DFT results

* AgC6F5 (P-1): HSE06 calculated band gap 4.1 eV
* AgAl3As2Se2 (P-4m2): a search for surface states (r²SCAN) calculated semilocal surface band gap 1.67 eV
* Y-Ni-Cu compound Y2Ni15Cu2 (R-3m): r2SCAN volume 12 Å³/atom
* lanthanum sulfide (La2S3) (Pnma): HSE06 formation energy -2.4 eV/atom; vs measured: formation enthalpy -1184.1 kJ/mol (rhomb, 298 K)
* magnesium mercury titanium sulfide (Mg3Hg12TiS16) (I-43m), (100) surface plane: r²SCAN+rVV10 surface energy 0.4 J/m2
* stannite-type Cu2HgGeTe4 (110): r²SCAN+rVV10 surface energy 0.5 J/m2
* yttrium hafnium oxide (Y2HfO5) (Cmcm), Be_i defect: r²SCAN, against HSE06's band edges defect's donor level, below the conduction-band bottom 0.70 eV, defect's acceptor level, above the valence-band top 5.46 eV, defect's deepest level, from the nearer band edge 0.98 eV
* Mg8Hg8Zn15BeSe32 (P-4): HSEsol calculated band gap 1.9 eV